According to LAK ΔSCF on r²SCAN geometries, a Ga atom (with a share of the trapped electrons; neighbours O at 1.90, 1.92 and 1.95 Å; nearest metal Zn at 2.55 Å; 1.58 Å from the defect) at an O vacancy (charge 0; the missing O was bonded to 1 Ga and 2 Zn; nearest metals Ga at 1.6 Å, Zn at 1.7 Å, Zn at 2.1 Å, Zn at 2.9 Å and Ga at 3.0 Å) in InGaZnO₄ (amorphous, low density, 5.24 g/cm³) (remark: not checked against measurements; a learned potential made the glass; includes a lasting rearrangement of the glass) has a core-level Ga 2p binding-energy shift (relative to its element's mean in the defect-free film) of -0.61 eV.